Simulation summary

Compound & Symmetry & measured & Method & Bulk modulus [GPa] \\
\hline
SbTaO4 & Cmmm, no. 65 & - & MACE-MPA-0+D3(BJ) (machine-learned potential) & 158 \\
titanium molybdenum nitride TiMoN2 & P4/mmm, no. 123 & - & DFT (PBEsol) & 332 \\
B1 indium(III) arsenide & - & bulk modulus 40.6 GPa (rock-salt, high-pressure phase, extrapolated to zero pressure, EDXD) & DFT (PBE) & 61 \\
PdAl2Si2 & P-3m1 & - & PET-OMat-S (machine-learned potential) & 88 \\